With scalar-relativistic ωB97M-V, we obtain for a system of two uncharged Rh atoms in free space (lowest electronic state found, head-on collision, by centre-of-mass energy) (remark: not checked against measurements) an apsis of the collision at 1 eV of 1.801 angstrom, an apsis of the collision at 3 eV of 1.711 angstrom, an apsis of the collision at 10 eV of 1.561 angstrom, an apsis of the collision at 30 eV of 1.371 angstrom, an apsis of the collision at 100 eV of 1.131 angstrom and an apsis of the collision at 300 eV of 0.913 angstrom.
Calculations on N-decorated O vacancy near the interface of amorphous Al2O3 on amorphous SiO2 (1.2 Å into the amorphous Al2O3 from interface 1) with r²SCAN (remark: one site in one model; a nearby site is lower; a lower state of another sort isn't counted; includes a wider rearrangement of the stack; a lower structure may be missing; not checked against measurements) yield a passivation energy with respect to molecular N2 for EF at midgap of amorphous Al2O3 (exothermic < 0) of -1.10 eV and a defect passivation energy using NH3 precursor, 3/2 H2 released, mid-gap Fermi level of amorphous Al2O3 (negative = energy released) of -0.11 eV.
With ωB97M-V/SMD//B3LYP-D4, we obtain for the second TS in the aqueous Ge-O bond-breaking reaction between HF and the Ge(OH)2F-OGe(OH)3 cluster model of GeO2 (3 further explicit waters, etchant at 1 mol/L, associative path; at this point: H transfer) a bond order (Wiberg) of the Ge–O linkage to the departing fragment of 0.67, an intrinsic atomic orbital (IAO) charge on the Ge center of 1.81 e and an IAO partial charge of the leaving oxygen atom of -0.92 e.
Calculations on Al-terminated CsCl-type NiAl(100) with 7.6 O atoms per nm², deposited at random and annealed (mean of 2 samples, 131 Å² surface cell) with r²SCAN yield a mean Al-O bond length at the interface with the substrate, added-atom bonds only of 1.83 angstrom.
Calculations on (benzene)(1,3-cyclohexadiene)ruthenium adsorbed on a full inhibitor layer of bis(dimethylamino)dimethylsilane (bound by SiMe2(NMe2)2 + H* → SiC4H12N* + C2H7N; 2.1 per nm²), less one molecule per cell, on a-SiO2 with a surface OH coverage of 4.1 per nm² (1.45 nm² cell, gas at 10 Pa) with transition-state theory on rev-vdW-DF2//r2SCAN+rVV10 (remark: not checked against measurements; one patch of a glass that a learned potential made; the reference layer relaxed to a lower form; the slab has a lower form; with estimated vibrations) yield a log10 θ_mol,eq (fractional, non-reactive) at 250 °C of -7.9.
Calculations on 3-layer MoS2 with mixed 3R/2H stacking (AbA BcB CbC) (sites lettered from the bottom, anions in capitals) with rev-vdW-DF2 (remark: not checked against measurements) yield a Δz between the facing atomic planes of layers 1 and 2 (bottom layer = 1) of 3.018 angstrom and a Δz between the facing atomic planes of layers 2 and 3 (bottom layer = 1) of 3.042 angstrom.
With LAK on r2SCAN geometries, we obtain for an O atom (neighbours Ga at 1.90 Å (which has 5 O), In at 2.04 Å (6 O), In at 2.07 Å (5 O); 3.62 Å from the defect) at an O vacancy (charge 0; the missing O was bonded to 1 In and 2 Ga; nearest metals Ga at 1.4 Å, Ga at 2.0 Å, In at 2.1 Å, Ga at 3.4 Å and Ga at 3.4 Å) in amorphous In-Ga oxide (In:Ga = 1:2) (remark: such values missed their lab check; a learned potential made the glass) a ¹⁷O C_Q of 3.91 MHz and a quadrupolar asymmetry parameter ηQ of 0.51.
Calculations on an O vacancy near the interface of Si4O5N2 on Si(001) (1.9 Å into the amorphous Si4O5N2 from interface 1, total charge 0, reaction: Si-Si + H2 → Si-H + H-Si) with r²SCAN (remark: one path at one site in one model; only H's modes are counted; not checked against measurements) yield a zero-point energy contribution to the forward reaction barrier for hydrogen (¹H) of -0.029 eV, a ZPE(TS) − ZPE(initial state), D isotope of -0.021 eV, a zero-point correction to the reverse barrier with hydrogen of -0.115 eV, a zero-point vibrational energy correction to the reverse activation barrier, deuterium isotope of -0.081 eV, a ZPE(final state) − ZPE(initial state), H isotope of 0.086 eV and a zero-point energy contribution to ΔE of reaction, with deuterium of 0.061 eV.